DFT results

| formula | system | theory | remark | smallest principal static dielectric constant ε$_s$,min | middle principal value of the diagonalised static permittivity tensor | largest principal component of the total (electronic + ionic) static dielectric tensor |
|---|---|---|---|---|---|---|
| perovskite-structured LaLuO$_3$ | (111)-oriented film under -2% biaxial strain, space group P21/c, pseudocubic axes with a ≤ b ≤ c, single domain, 0 K, constant strain | DFT-LDA | not checked against measurements | 24.0 | 26.8 | 31.2 |
| Si-substituted perovskite SrZrO$_3$ (1 Si on Zr sites per 8 formula units) | sp. gr. R$\bar{3}$, zero-stress lattice held fixed, one domain at 0 K, pseudocubic a, b, c from shortest to longest | DFT-LDA | the same calculation in r2SCAN+rVV10 missed its lab check | 32.1 | 32.1 | 70.4 |
| rutile TiO$_2$ with 1 Ti replaced by Dy and 1 interstitial hydrogen in a supercell of 16 formula units | most stable configuration found, fully relaxed cell, P1 symmetry, parent rutile axes a ≤ b, monodomain response at 0 K and fixed strain | r2SCAN+rVV10 with PBEsol's Born charges and ε∞ | this method missed its lab check; the rutile cell can't hold a distortion that may lower it; the cell is polar, so this may be a frozen ferroelectric's response; undoped rutile TiO2 comes out much too soft | 169 | 219 | 267 |